DFT results

| Crystal | Space group | Method | Near-Fermi-level density of states (DOS, window half-width ≈ 0.4 eV) [states/eV per atom] |
|---|---|---|---|
| OsScGe | P$\bar{6}$2m | PBEsol | 0.293 |
| Sc$_{4}$AsS$_{2}$ | Cmcm | BEEF-vdW | 0.619 |